First-principles data

Compound  Symmetry  Theory  net magnetization [μ_B/atom]
Tl7Sb6S13  No. 148  r²SCAN  0.00